{"formula": "Zr2Ni6Zn", "sg": "C2/m", "xc": "r2SCAN", "computed energy band gap [eV]": 0.0}